First-principles data

PBEsol run on wurtzite Al0.67Sc0.33N with 16.7% B on the cation sublattice, (0001) film with εxx = εyy = +2% in the film plane, one Al24Sc16B8N48 SQS supercell, all dipoles reversed together via the layered hexagonal structure finished: spontaneous polarization (half the charge switched along c) = 84.4 μC/cm²
B2GP-PLYP-D3(BJ)//ωB97X-D3(BJ) run on electron-induced cleavage of a free FeCl(CO) molecule into neutral FeCl, the CO⁺ fragment ion and 2 outgoing electrons (remark: not checked against measurements; spin-contaminated; a ground state's spin is unsure) finished: thermochemical threshold energy at 0 K = 15.34 eV
transition-state theory on PBEsol with r2SCAN+rVV10's prefactor run on single Ir adatom on clean MgO(100) (remark: the same calculation in r2SCAN+rVV10 missed its lab check on barriers) finished: rate per path of hopping in the easiest direction (25 °C) = 8.7 s⁻¹, rate per path of hopping in the easiest direction (100 °C) = 1500 s⁻¹, rate per path of hopping in the easiest direction (250 °C) = 550000 s⁻¹, rate per path of hopping in the easiest direction (400 °C) = 1.4e+07 s⁻¹
r2SCAN + a Boltzmann size-effect model run on bcc niobium, monocrystalline, zero surface specularity, mean over crystallographic orientations (remark: the phonons aren't converged) finished: thin-film resistivity at 295 K (5 nm thick) = 23.5 μΩ cm, thin-film resistivity at 295 K (10 nm thick) = 21.4 μΩ cm, thin-film resistivity at 295 K (20 nm thick) = 20.5 μΩ cm, thin-film resistivity at 295 K (50 nm thick) = 19.9 μΩ cm
LAK on r2SCAN geometries run on amorphous InGaZnO4 quenched at 3 K/ps, Zn atom (bonded to 4 O; 3.48 Å from the defect) at an O vacancy holding two H (charge 0; as two H on metals; the missing O was bonded to 2 In and 1 Ga; nearest metals Ga at 1.9 Å, In at 2.0 Å, In at 2.5 Å, Zn at 3.1 Å and Ga at 3.4 Å) (remark: such values missed their lab check; a learned potential made the glass; the sign means little, as η is near 1) finished: quadrupole coupling C_Q of ⁶⁷Zn = -21.2 MHz
scalar-relativistic PBE0 run on an isolated pair of neutral N and Se atoms, lowest electronic state found, relative to the separate atoms (remark: not checked against measurements) finished: interaction energy (0.4 Å apart) = 954.6 eV, interaction energy (0.45 Å apart) = 682.9 eV, interaction energy (0.5 Å apart) = 500.6 eV, interaction energy (0.6 Å apart) = 286.6 eV, interaction energy (0.7 Å apart) = 173.9 eV, interaction energy (0.8 Å apart) = 106.3 eV
rev-vdW-DF2 run on the reaction 2 Ru(dmbd)(CO)3(g) + 6 SiH3Cl(g) → Ru2Si3(s) + 3 SiCl2(g) + 6 C2H2(g) + 6 CO(g) + 13 H2(g), dmbd: 2,3-dimethylbutadiene (remark: this method missed its lab check, putting depositions too far uphill) finished: electronic reaction energy = 21.46 eV, reaction free energy with each gas at 1 bar (200 °C) = 6.35 eV, reaction free energy with each gas at 1 bar (300 °C) = 3.64 eV, reaction free energy with each gas at 1 bar (400 °C) = 0.93 eV
LC-ωPBE-D3(BJ)/SMD//B3LYP-D4 run on Si nitride Si-N bond cleavage by H2PO4⁻ (Si(NH2)2(OH)-NHSiH3 cluster, aqueous phase), associative attack at 1 molar etchant, with 3 more water molecules included explicitly (remark: this method missed its lab check) finished: Gibbs energy of the reactant complex relative to the separated reactants (25 °C) = 3.1 kJ/mol, Gibbs energy of the first transition state relative to the separated reactants (Si-O forms and H transfer, 25 °C) = 34.6 kJ/mol, Gibbs energy of the first intermediate relative to the separated reactants (adduct, 25 °C) = -32.3 kJ/mol, Gibbs energy of the second transition state relative to the separated reactants (H transfer, 25 °C) = -12.1 kJ/mol, Gibbs energy of the second intermediate relative to the separated reactants (adduct, 25 °C) = -21.0 kJ/mol, Gibbs energy of the product complex relative to the separated reactants (25 °C) = -25.5 kJ/mol
ωB97M-V//PBE0-D3(BJ) run on the gas-phase reaction Ti(NMe2)(OMe)3 → TiH(OMe)3 + MeN=CH2 (remark: not checked against measurements) finished: activation enthalpy at 298 K (one step) = 184.6 kJ/mol, Gibbs energy of activation at 298 K and 1 bar (one step) = 190 kJ/mol, Gibbs energy of activation at 500 K and 1 bar (one step) = 192 kJ/mol, Gibbs energy of activation at 700 K and 1 bar (one step) = 193 kJ/mol
transition-state theory on optB88-vdW//r2SCAN+rVV10 run on amorphous Al2O3 surface with an OH density of 7.2 nm⁻², MoCl5 adsorbed on a full inhibitor layer of phenol (bound by phenol + OH* → C6H5O* + H2O; 3.6 per nm²), less one molecule per cell,, A = 1.11 nm², P = 10 Pa (remark: not checked against measurements; one patch of a glass that a learned potential made; the slab has a lower form; with estimated vibrations) finished: log10 of the equilibrium fractional coverage by the intact molecule, ignoring reactions (400 °C) = -2.9
rev-vdW-DF2 run on clean Mo(110), ordered monolayer of the alcohol C12H26O (R-OH → RO* + ½ H2, R = dodecyl), grafting density 4.77 molecules/nm², 1 per simulation cell (remark: this kind of calculation missed its lab check) finished: monolayer thickness (from the uncoated surface's top atom to the molecules', not counting H) = 14.4 Å
r2SCAN+rVV10 run on ZrO2 + 3.12 at.% Sr (cation basis), orthorhombic Pbca, antipolar, with 1.56% of O sites empty to balance the dopant charge, in-plane lattice fixed to the polar phase's (001) plane at -1% biaxial strain, most stable orientation of this phase, one Zr31SrO63 special quasirandom structure (remark: not checked against measurements) finished: energy relative to the polar Pca21 film = -18.3 meV per formula unit
PBEsol run on coherently strained V on W(110) (remark: the same calculation in r2SCAN+rVV10 missed its lab check on wetting; the program warned about an electronic state) finished: binding energy per atom of the first monolayer against free atoms (positive if bound) = 6.29 eV
HSE06 + one-dimensional multiphonon theory run on monoclinic HfO2 [P21/c], vacancy of Hf, net spin 1 μB at charge -3 and 0 μB at charge -4 (remark: one charge is never the lowest (negative U); the carrier changes its orbital on the way; the host also self-traps holes; from an extrapolated curve; other routes probably dominate; such values missed their lab check badly, and real capture can be far faster) finished: direct multiphonon capture cross-section at 300 K (hole capture at charge -4) = 5.3e-15 cm², direct multiphonon capture cross-section at 150 K (hole capture at charge -4) = 6.6e-15 cm², direct multiphonon capture cross-section at 450 K (hole capture at charge -4) = 4.9e-15 cm², direct multiphonon capture coefficient at 300 K (hole capture at charge -4) = 3.5e-08 cm³/s, activation energy of the capture cross-section near 300 K (hole capture at charge -4) = 0.00 eV
transition-state theory with Eckart tunneling on ωB97M-V//ωB97X-D3(BJ) run on gas-phase ligand exchange Pt(MeCp)(CH3)3 + AlI3 → Pt(MeCp)(CH3)2I + Al(CH3)I2 (remark: not checked against measurements) finished: log10 of the reaction probability per collision (100 °C, high-pressure limit) = -13.8, log10 of the reaction probability per collision (200 °C, high-pressure limit) = -12.4, log10 of the reaction probability per collision (300 °C, high-pressure limit) = -11.5, log10 of the reaction probability per collision (400 °C, high-pressure limit) = -10.8
r2SCAN-D4/SMD//B3LYP-D4 run on the aqueous cleavage of the Si-N bond of Si(NH2)3-NHSiH3 (a cluster model of silicon nitride) by water (helped by NH4⁺), 3 further explicit waters, etchant at 1 mol/L, associative path (remark: this method missed its lab check; probably overstates the barrier, as another protonated group would leave first; ωB97M-V's Si-N barriers are far below those from measured etch rates) finished: Gibbs energy barrier at 25 °C (largest rise from the reactants or any minimum reached first) = 39.1 kJ/mol, log10 of the Eyring rate per bond in s⁻¹ (25 °C, 1 mol/L of etchant) = 5.9